Computed values

rhombohedral HfNb2MoO6 (space group R3) by PET-OMat-S (machine-learned potential) (remark: doubtful: it relaxed to a cell whose proportions differ from the given one's by over 8%) → elastic constant C44 73.20 GPa, Poisson's ratio (Hill average) 0.434, longitudinal speed of sound in a polycrystal 5.307 km/s, transverse speed of sound in a polycrystal 1.817 km/s, elastic Debye temperature 265.7 K
tetragonal Hf2TiRh3 (space group P4/mmm) by PET-OMat-S (machine-learned potential) → elastic constant C44 48.71 GPa, Poisson's ratio (Hill average) 0.392, longitudinal speed of sound in a polycrystal 4.434 km/s, transverse speed of sound in a polycrystal 1.872 km/s, elastic Debye temperature 247.2 K
trigonal TiNbMo4 (space group P-3m1) by PET-OMat-S (machine-learned potential) → elastic constant C44 75.28 GPa, Poisson's ratio (Hill average) 0.371, longitudinal speed of sound in a polycrystal 5.679 km/s, transverse speed of sound in a polycrystal 2.570 km/s, elastic Debye temperature 341.3 K
K3RbBeSb2 (space group R3m) by SevenNet-l3i5+D3(BJ) (machine-learned potential) → elastic constant C44 1.66 GPa, Poisson's ratio (Hill average) 0.370, longitudinal speed of sound in a polycrystal 2.650 km/s, transverse speed of sound in a polycrystal 1.203 km/s, elastic Debye temperature 117.6 K